First-principles data

aqueous Si-N scission with OH⁻ as the etching species (Si(OH)₃-N(CH₃)₂ cluster for SiCN), 3 further explicit waters, etchant at 1 mol/L, associative path; PBE0-D3(BJ)/SMD//B3LYP-D4 (remark: this method missed its lab check; the change with temperature is unreliable; ωB97M-V's Si-N barriers are far below those from measured etch rates); log10 of the per-bond transition state theory rate in s⁻¹ at 80 °C in 1 M etchant: 4.2
a-InGaZnO₄ (low density, 4.75 g/cc), O atom (bonded to 1 In, 1 Ga and 1 Zn; 3.42 Å from the defect) at an O vacancy holding one H (charge +1; as H on metal; the missing O was bonded to 2 In, 1 Ga and 1 Zn; nearest metals Ga at 2.0 Å, In at 2.0 Å, In at 2.5 Å, Zn at 2.8 Å and Zn at 3.5 Å); HSE06 on r²SCAN geometries (remark: such values missed their lab check; a learned potential made the glass); ¹⁷O C_Q: 5.79 MHz
tetragonal WSi₂ (tungsten silicide) [I4/mmm], C11b structure, in shear on (001) along [100], other stresses relaxed; DFT (r2SCAN); ΔV/V_0 at shear strain γ = 1.4%: 0.0 %; ΔV/V_0 at shear strain γ = 3.5%: 0.1 %; ΔV/V_0 at shear strain γ = 7%: 0.3 %; ΔV/V_0 at shear strain γ = 10.5%: 0.8 %; ΔV/V_0 at shear strain γ = 14%: 1.4 %; ΔV/V_0 at shear strain γ = 17.5%: 2.2 %
pristine platinum (111) surface, one impact of a neutral 4 eV Xe atom, incident at 45° from the normal, on a line that passes 1.61 Å from Pt at the top and 1.20 Å from Pt at the top, slab at 0 K, depths below the host's highest atom, negative above it; r²SCAN molecular dynamics (remark: one trajectory, not a mean); kinetic energy of the substrate at t = 136.8 fs: 0.27 eV; kinetic energy of the substrate at t = 172.8 fs: 0.54 eV; kinetic energy of the substrate at t = 244.8 fs: 0.43 eV; kinetic energy of the substrate at t = 316.8 fs: 0.51 eV; kinetic energy of the substrate at t = 388.8 fs: 0.77 eV; kinetic energy of the substrate at t = 460.8 fs: 0.41 eV
bixbyite yttrium sesquioxide, oxygen-site nitrogen, charge +2, spin 1/2, about C1 symmetry, nucleus: Y with 5 O at 2.20 to 2.27 Å and 1 N at 2.30 Å, 2.3 Å from the atom with the most spin; hybrid DFT (HSE06) (remark: the isotropic part lacks core polarization); ⁸⁹Y HFC principal value (smallest in magnitude): 4.72 MHz; ⁸⁹Y HFC principal value (middle in magnitude): 4.86 MHz; ⁸⁹Y HFC principal value (largest in magnitude): 5.65 MHz
gas-phase reaction CuCl(NMe3) → CuCl + NMe3; a collision-limit estimate on PBE0-D3(BJ) (remark: not checked against measurements); log₁₀ of the upper-bound high-pressure-limit rate coefficient in s⁻¹ at 200 °C: -1.5; log₁₀ of the upper-bound high-pressure-limit rate coefficient in s⁻¹ at 300 °C: 1.9; log₁₀ of the upper-bound high-pressure-limit rate coefficient in s⁻¹ at 400 °C: 4.2
gaseous V(SiH3)3, name: tris(silyl)vanadium; ωB97M-V//ωB97X-D3(BJ) (remark: not checked against measurements; spin-contaminated); vertical photodetachment energy of the anion: 3.39 eV
zinc-blende GeSi [F-43m], Fe on Ge's site, ordered model, charge -1, 1 unpaired electron, no free-carrier scattering, 1e20 defects/cm³, 300 K, relaxation-time approximation; r²SCAN + T-matrix and Boltzmann transport (remark: this method missed its lab check on dopants that give free carriers; leaves out scattering by the defect's spin or reorientation; rough, as its electronic state depends on the k-points; the real, disordered material conducts heat much less well); frequency below which phonons carry 50% of the heat: 3.1 THz; MFP below which phonons contribute 50% of the lattice thermal conductivity: 53 nm
the gas-phase reaction TiCpCl3 → TiCpCl2 + Cl; r²SCAN+rVV10//PBE0-D3(BJ) (remark: not checked against measurements); ΔH_rxn at 298 K: 378.2 kJ/mol
coherently strained Au on Zn(0001); DFT-PBEsol (remark: the same calculation in r2SCAN+rVV10 missed its lab check on wetting); differential formation energy per atom of monolayer 1, unstrained bulk metal reference (wetting if negative): 0.26 eV; film growth energy per atom for monolayer 2, referenced to the relaxed bulk metal: 0.38 eV; formation energy of the first monolayer per unit area, from the bulk metal and the bare substrate: 0.72 J m⁻²; E_b(1 ML) = (E_slab + N E_atom − E_ML/slab)/N: 3.47 eV; energy per atom to bury the first monolayer beneath the top substrate layer: -0.02 eV
hydroxyl-covered monoclinic ZrO₂(-111) with a bridging OH density of 4.5 × 10¹⁴ cm⁻², C atom (bonded to H and 2 C; one of 5 alike) of intact adsorbed aniline, coverage 0.75 per nm²; HSE06 ΔSCF on r²SCAN+rVV10 geometries (remark: its lab check passed, but had no case like this; a bond of the surface opens); C 1s core ionization energy (relative to the vacuum level of the surface with no adsorbate, calibrated using one experimental peak): 289.37 eV
cubic Ta (elemental tantalum) [Im-3m], in uniaxial strain normal to (111), lateral lattice held; RPBE; tensile stress (true) at 1.2% extension: 3.29 GPa; tensile stress (true) at 3% extension: 7.87 GPa; tensile stress (true) at 6% extension: 14.3 GPa; tensile stress (true) at 9% extension: 19.1 GPa; tensile stress (true) at 12% extension: 22.1 GPa; tensile stress (true) at 15% extension: 24.0 GPa
hydrolysis of the Nb–O bond in the Nb₂O₅ cluster model NbO(OH)₂-ONbO(OH)₂ by H2O in aqueous solution, 3 further explicit waters, in pure water, hydrolysis; r²SCAN-D4/SMD//B3LYP-D4 (remark: this method missed its lab check; the change with temperature is unreliable; the metal has fewer neighbors than in many solids, so may react far more easily than its film; the metal may hold too few waters; ωB97M-V's barriers on metals are below measured ones; forms with a further bridge, which can be much lower, were left out); log10 of the pseudo-first-order Eyring rate constant per bond in s⁻¹ at 80 °C in pure water: 6.0; log10 of the pseudo-first-order Eyring rate constant per bond in s⁻¹ at 160 °C in pure water: 6.8
non-crystalline In–Ga–Zn oxide with [In]:[Ga]:[Zn] = 5:1:3, O atom (bonded to 2 In and 1 Zn at 1.91 to 2.09 Å), defect-free, quenched sample 4; LAK on r²SCAN geometries (remark: such values missed their lab check; a learned potential made the glass); ¹⁷O C_Q: 3.80 MHz
bare RuAl(110), surface Ru atom (bonded to H, 6 Al and 4 Ru, and to C of the adsorbate; 0.1 Å above the adsorbate-free surface's top heavy atom; one of 2 alike) beside reacted GaMe3 (split into CH3Ga (on Ru), CH3 (on Ru) and CH3 (on Al and Ru)), coverage 1.00 per nm²; r²SCAN on r²SCAN+rVV10 geometries (remark: other products may be lower); ground-state partial charge on Ru from Bader analysis: -1.56 e; net Bader charge of the core-ionized ruthenium atom, core-hole charge included: -1.42 e
a-Al₂O₃ slab with 7.2 surface OH per nm², reaction [CH3S]* + MoCl5 → Cl* + [CH3S]MoCl4 at a full inhibitor layer of methanethiol (bound by MeSH + OH* → CH3S* + H2O; 4.5 per nm²), 1.11 nm² cell; HSE06-D3(BJ)//r²SCAN+rVV10 (remark: not checked against measurements; one patch of a glass that a learned potential made; the slab has a lower form); overall reaction energy, separated reactants to separated products: -0.85 eV
gas-phase reaction NH3 + SiF(OSiH3)3 → HF + Si(NH2)(OSiH3)3, second reactant: a molecular model of a fluoride; surface modeled: silica; ωB97M-V//ωB97X-D3(BJ) (remark: not checked against measurements); enthalpy barrier at 298 K with respect to the free reactants on the singlet potential energy surface: 85.9 kJ/mol
wurtzite-type Ga₀.₇₅Sc₀.₂₅N with yttrium substituted on 8.33% of the cation sites, stress-free, one quasi-random Ga32Sc12Y4N48 cell, uniform polarization reversal through the layered hexagonal structure; DFT-PBEsol (remark: not checked against measurements); energy barrier for polarization reversal: 198.4 meV per formula unit; relative energy of the reversed state (initial state = 0, dopants not redistributed): 7.8 meV per formula unit
hexagonal Zr₅Sn₃P [P6₃/mcm], r2SCAN structure; LAK + Boltzmann transport with a constant mean free path (remark: the same calculation in r2SCAN missed its lab check; a component's sign depends on the scattering that is assumed); low-field Hall coefficient R_0 for H ∥ a at T = 295 K: 8.84 ×10⁻¹⁰ m³/C; ordinary Hall coefficient R_0 in the low-field limit (T = 295 K, H ∥ c, negative for electrons): 0.065 ×10⁻¹⁰ m³/C; direction-averaged initial slope dρ_H/dB of the ordinary Hall resistivity at 295 K (negative if electron-like): 5.92 ×10⁻¹⁰ m³/C
H₃PO₄-aided B-O hydrolysis step in the aqueous etching of borosilicate glass (cluster model BF₂-OSi(OH)₃), 3 further explicit waters, etchant at 1 mol/L, associative path; ωB97M-V/C-PCM//B3LYP-D4 (remark: this method missed its lab check); Gibbs free energy of the reactant complex relative to the separated reactants at 25 °C: 13.9 kJ/mol; ΔG of the first intermediate (adduct) vs. separated reactants at 25 °C: -6.2 kJ/mol; G(INT2, adduct) − G(separated reactants) at 25 °C: -6.3 kJ/mol; ΔG(separated reactants → B-O cleavage TS3) at 25 °C: 13.3 kJ/mol; ΔG of the product complex vs. separated reactants (25 °C): -15.1 kJ/mol
H₂O* + O* → 2 OH* on the Rh(111) surface; harmonic transition-state theory on r²SCAN+rVV10//rev-vdW-DF2 (remark: the same calculation in rev-vdW-DF2 missed its lab check on barriers; a lower minimum lies just before the saddle; the slab's lower magnetic state isn't used); lg(k_f/s⁻¹) at 200 °C, site-normalised, unit coverages: 8.7; lg(k_f/s⁻¹) at 300 °C, site-normalised, unit coverages: 9.2; lg(k_f/s⁻¹) at 400 °C, site-normalised, unit coverages: 9.5
interstitial La in amorphous Al₂O₃, charge +3, Fermi level at mid-gap, mean over cells' lowest sites; HSE06 on r²SCAN geometries (remark: not checked against measurements; a learned potential made the glass; the glass settled further in some cells); incorporation energy relative to an isolated La atom: -7.66 eV
gas-phase dissociative ionization e⁻ + SiCl2(NEtMe) → SiCl(NEtMe)⁺ + Cl + 2 e⁻; B2GP-PLYP-D3(BJ)//ωB97X-D3(BJ) (remark: not checked against measurements); thermochemical threshold at 0 K: 11.00 eV
AlN:Sc (layered hexagonal, planarity enforced, 41.7% of cation sites, adjacent (0001) planes filled sequentially), stress-free, Al28Sc20N48 cell; r²SCAN+rVV10; unit-cell parameter a: 3.505 Å; lattice constant c: 4.236 Å